Calculated properties

## MoVS<sub>2</sub>Se<sub>2</sub> (P-6m2)
r2SCAN results
net moment: 0.16 μB per atom

## CsIrF<sub>6</sub> (R-3m), uniaxial strain ∥ [0001]: +1.5%, transverse dimensions constant
r2SCAN results
net moment: 0.25 μB per atom

## α-NiMoO<sub>4</sub>
r2SCAN+rVV10 results
net moment: 0.33 μB per atom

## ZnCo2CrO6 (R3), on the lattice of ZnMn2CrO6
PBEsol results
net moment: 0.20 μB per atom

## Ag<sub>2</sub>MnGaSe<sub>4</sub> (C2)
HSE06 results
net moment: 0.50 μB per atom

## CrAs2Se6 (R3), +2.4% biaxial strain in the (0001) plane
HSE06 results
net moment: 0.22 μB per atom

## RhCo<sub>3</sub> (P-6m2), keeping the FeCo<sub>3</sub> lattice
MVS results
net moment: 1.48 μB per atom

## VCo2PdN (P4/mmm)
PBEsol results
net moment: 0.31 μB per atom

## rhombohedral Cr2Se3 (R-3)
HSE06 results
net moment: 1.20 μB per atom

## LaCrS<sub>3</sub> (R-3)
HSE06 results
net moment: 0.00 μB per atom

## C<sub>8</sub>H<sub>12</sub>Cl<sub>4</sub>N<sub>4</sub>O<sub>2</sub>V<sub>2</sub> (P-1), at 0.5 GPa
LDA+U results
net moment: 0.06 μB per atom

## CuAgBiF<sub>8</sub> (Cm), -1.5% strain applied along the [100] axis
PBEsol results
net moment: 0.09 μB per atom

## D03 Mn<sub>3</sub>Ga, at 3 GPa
LDA results
net moment: 0.03 μB per atom
expt.: Mn3Ga (cubic D0_3, Fm-3m): saturation moment per atom = 0.133 μB (film, 300 K, on V-buffered MgO, possible atomic disorder)

## Fe<sub>2</sub>PdNi<sub>5</sub> (Pmmm)
PBEsol results
net moment: 1.17 μB per atom

## TiGaF<sub>6</sub> (R-3)
PBEsol results
net moment: 0.12 μB per atom

## BaSrCrSnO<sub>6</sub> (F-43m)
GAM results
net moment: 0.20 μB per atom

## CoPd<sub>2</sub>AuIn<sub>2</sub> (P-4m2)
HSE06 results
net moment: 0.34 μB per atom

## MnIr<sub>8</sub> (I4/mmm)
vdW-DF-cx results
net moment: 0.15 μB per atom

## PtCuF<sub>4</sub> (Immm), +1.5% strain applied along the [100] axis
r2SCAN results
net moment: 0.11 μB per atom

## BaLaFeSnO<sub>6</sub> (Pc), ferromagnetic configuration
r2SCAN results
net moment: 0.50 μB per atom

## CrRuBr<sub>6</sub> (C2/m)
LDA results
net moment: 0.55 μB per atom

## ScMn<sub>2</sub>B<sub>6</sub> (Immm), spins antiparallel between neighbouring (110) planes
MS1 results
net moment: 0.00 μB per atom

## DyPtSb (I-4m2), at 6 GPa
MGGAC results
net moment: 0.00 μB per atom

## MoRu<sub>6</sub>Co<sub>3</sub> (P3m1), +3% biaxial strain parallel to (10-10)
r2SCAN+rVV10 results
remark: doubtful: the cells may differ in a second way, such as a distortion that only some of them made, so their differences needn't come from the stated change
net moment: 0.59 μB per atom